compound; case; functional; remark; ligand uptake energy (negative = exothermic) [eV]
(100) HfF₄ with one additional HfF₄ unit; reaction Hf(OCH3)2* + F* + Si(CH3)3(OCH3)(g) → Hf(OCH3)3* + SiF(CH3)3(g) at the added Hf atom (originally bonded to 6 F), 1.52 nm² cell; ωB97M-V//r2SCAN+rVV10; not checked against measurements; -0.29
α-PdCl₂ (110) surface; reaction Pd* + N2H4(g) → Pd(N2H4)* at a top Pd atom (originally bonded to 4 Cl), 1.55 nm² cell; RPBE//r2SCAN+rVV10; not checked against measurements; -0.48
F-terminated m-ZrO₂(1̄11) (18.0 F nm⁻²); "reaction Zr* + F* + Hacnac(g) → Zr(acnac)* + HF(g) (acnac = 4-iminopent-2-en-2-olate) at a top Zr atom (originally bonded to 6 F; already out on the surface, 6.4 Å from its lattice site), in a rebuilt form of the surface, 1.33 nm² cell"; RPBE//r2SCAN+rVV10; "not checked against measurements; includes a rearrangement of the surface; the surface has many rebuilt forms, and lower ones may exist; the surface is metastable, as it has a lower form"; 0.60
α-AlF₃ (112̄0) surface; reaction Al* + F* + HI(g) → AlI* + HF(g) at a top Al atom (originally bonded to 5 F), 1.39 nm² cell; RPBE//r2SCAN+rVV10; not checked against measurements; 0.57
fivefold-coordinated site on GaF₃(011̄2); reaction Ga(CF3COO)* + F* + CF3COOH(g) → Ga(CF3COO)2* + HF(g) at a top Ga atom (originally bonded to 5 F), 2.01 nm² cell; ωB97M-V//r2SCAN+rVV10; "not checked against measurements; a state may be metastable"; -0.20
SnF₄ (001); reaction Sn(OCH3)* + F* + CH3OH(g) → Sn(OCH3)2* + HF(g) at a top Sn atom (originally bonded to 6 F), 1.65 nm² cell; rev-vdW-DF2//r2SCAN+rVV10; not checked against measurements; 0.05
SnO₂(110) (rutile, fluorinated, F coverage 9.3 nm⁻²); reaction Sn* + CO(g) → Sn(CO)* at a top Sn atom (originally bonded to 5 O and 1 F), 1.29 nm² cell; r2SCAN+rVV10; "not checked against measurements; a state may be metastable; sensitive to the slab's thickness"; 1.19